First-principles data

| Formula | Space group | Functional | Mass density [g/cm^3] | Energy relative to competing phases [meV per atom] | Cohesive energy [eV atom⁻¹] |
|---|---|---|---|---|---|
| KCuSe | P63/mmc, hexagonal | r²SCAN+rVV10 | 4.27 | 11 | 3.39 |
| CdSn4Te5 | P3m1 | r²SCAN+rVV10 | 6.21 | 12 | 3.09 |